Simulation summary

We ran DFT (r2SCAN) on Ge32SbSe31 (#221) and found that its formation energy is -0.1 eV atom⁻¹.
When YCrB2O6 (#148) is calculated with DFT (r2SCAN), the formation energy is -2.9 eV atom⁻¹.
We ran HSE06+D3 on W2Ba2N5 (#14) and found that its formation energy is -0.7 eV atom⁻¹.
We ran r²SCAN+rVV10 on Cd2PCl2 (#14) and found that its formation energy is -0.9 eV atom⁻¹.
When Cd8AgSb15 (#5) is calculated with r²SCAN+rVV10, the formation energy is 0.0 eV atom⁻¹.
We ran DFT (r2SCAN) on Fe7Ta2 (#69) and found that its formation energy is 0.0 eV atom⁻¹.
When MgPbF6 (#148) is calculated with DFT (r2SCAN), the formation energy is -2.8 eV atom⁻¹.
We ran HSE06+D3 on Al2SbAs (I-42d) and found that its formation energy is -0.3 eV atom⁻¹.
We ran DFT (r2SCAN) on InAlTe3 (Cc) and found that its formation energy is -0.5 eV atom⁻¹.
We ran r²SCAN+rVV10 on Au3Tl3P2 (R-3m) and found that its formation energy is 0.0 eV atom⁻¹.
When HfZn2O4 (#12) is calculated with r²SCANh, the formation energy is -2.5 eV atom⁻¹.
When Y3TlO6 (#206) is calculated with hybrid DFT (HSE06), the formation energy is -2.9 eV atom⁻¹.
We ran DFT (r2SCAN) on LiNd(SO4)2 (P-1) and found that its formation energy is -2.2 eV atom⁻¹.
Experiment gives ScCl3 (R-3) a formation enthalpy of -925.1 kJ/mol (298 K). We ran rev-vdW-DF2 on ScCl3 (R-3) and found that its formation energy is -2.3 eV atom⁻¹.
When Tl2ZnTe2 (Ibam) is calculated with r²SCAN+rVV10, the formation energy is -0.4 eV atom⁻¹.
Experiment gives Al2Sr3O6 (Pa-3) a formation enthalpy of -3544.7 kJ/mol (298 K). When Al2Sr3O6 (#155) is calculated with DFT (r2SCAN), the formation energy is -3.2 eV atom⁻¹.
We ran DFT (r2SCAN) on DyRh2Ge2 (I4/mmm) and found that its formation energy is -1.0 eV atom⁻¹.
When Co2MgGe2 (#139) is calculated with DFT (r2SCAN), the formation energy is -0.1 eV atom⁻¹.
When Fe6VGe (#166) is calculated with DFT (r2SCAN), the formation energy is -0.1 eV atom⁻¹.
When cubic antiperovskite SnCa3O is calculated with hybrid DFT (HSE06), the formation energy is -1.7 eV atom⁻¹.
Measurements on NiSi (Pnma) find a formation enthalpy of -89.6 kJ/mol, or -0.464 eV/atom (298 K). We ran DFT (r2SCAN) on B2 NiSi (Pm-3m) and found that its formation energy is -0.2 eV atom⁻¹.
When GaCo4Ge3 (#146) is calculated with DFT (r2SCAN), the formation energy is -0.1 eV atom⁻¹.
We ran r²SCAN+D4 on ordered W0.75Mo0.25S2 (#187) and found that its formation energy is -0.9 eV atom⁻¹.
When NaGeSb (#186) is calculated with DFT (r2SCAN), the formation energy is -0.3 eV atom⁻¹.